[rev-vdW-DF2] BiSbSeTe2 (#160), 2D sheet, 3 layers (remark: doubtful): E_vac − E_VBM = 5.56 eV